DFT results

With HSE06 ΔSCF on r²SCAN+rVV10 geometries, we obtain for a C atom (in C7H12HfNO; bonded to H, 2 C and Hf; one of 5 alike) of the adsorbed product of the step O-Hf(C5H5)(NMe2)2* + H2O → O-Hf(C5H5)(NMe2)(OH)* + HNMe2 (earlier: HfCp(NMe2)3 binds at O-H and loses NMe2 as HNMe2) on monoclinic HfO₂(1̄11) hydroxylated to 2.3 bridged and 2.3 terminal OH groups/nm² (adsorbed at a surface density of 0.76 × 10¹⁴ per cm²) (remark: not checked against measurements; the product may have lower forms) a core-level C 1s binding-energy shift (relative to C bonded to H, 2 C and Hf in gaseous HfCp(NMe2)3) of -0.03 eV.